Formula, Symmetry, System, Theory, Density of states N(E) averaged over approximately EF ± 0.2 eV [states/eV per atom]
ordered Ta0.75Nb0.25Ru, "Pmmm, orthorhombic", pressurized to 6 GPa, BLYP, 0.880